Computed values

Q: What does PBE give for beta-Si3N4 (starting from the P63 structure)?
A: The relative total energy (P63/m phase taken as zero) is 0.00 meV atom⁻¹.